DFT results

## quartz (SiO₂) (P3₂21), Au in an interstitial position (Auᵢ), charge +2, spin 1/2, about C2 symmetry, nucleus: Au with 2 O at 2.04 Å, part of the defect and with the most spin
r²SCAN on HSE06 geometries results
remark: transition-metal guests' couplings missed their lab check; the orbital term is left out, and may be large
¹⁹⁷Au Fermi contact term a_iso: 394 MHz
dipolar part T of the ¹⁹⁷Au hyperfine coupling (A∥ = a_iso + 2T): 21.4 MHz

## diamond cubic Si (Fd-3m), Au on Si's site next to interstitial F, charge +1, spin 1/2, about Cs symmetry, nucleus: Au with 6 Si at 2.44 to 2.91 Å and 1 F at 2.57 Å, part of the defect, 2.46 Å from the atom with the most spin
PBEsol on HSE06 geometries results
remark: transition-metal guests' couplings missed their lab check
¹⁹⁷Au Fermi contact term a_iso: -27.4 MHz
dipolar part T of the ¹⁹⁷Au hyperfine coupling (A∥ = a_iso + 2T): 11.1 MHz